Simulation summary

[RPBE//rev-vdW-DF2] the reaction Ru(CH2CHCHCH2)(PhEt)* → Ru(CH2CHCCH2)(PhEt)* + H* on Ru(10-15) precovered with 11.8 H per nm², 1.69 nm² cell, PhEt: ethylbenzene: energy of the transition state relative to the gas-phase reactant = 0.90 eV
[optB88-vdW//rev-vdW-DF2] the reaction MoCp2Cl2* → MoCp2Cl* + Cl* on Mo(110) precovered with 11.4 H per nm², 1.75 nm² cell (remark: the same calculation in rev-vdW-DF2 missed its lab check on clean surfaces' barriers; any barrier to entering the layer is left out): energy of the transition state relative to the gas-phase reactant = -2.36 eV
[r2SCAN+rVV10//rev-vdW-DF2] reaction IrCp(CO)2* → Ir(cyclo[CCHCHCHCH])(CO)2* + H* on Ir(111) precovered with 3.7 NH per nm², periodic surface cell of 1.61 square nanometres (remark: the same calculation in rev-vdW-DF2 missed its lab check on clean surfaces' barriers; the layer has a lower arrangement that the search missed; the layer rearranges into a higher form than its reference, and a lower one may exist; the search may have missed a lower arrangement of the layer): energy of the transition state relative to the gas-phase reactant = -2.64 eV, energy of the transition state less that on the clean surface, both relative to the gas = 0.82 eV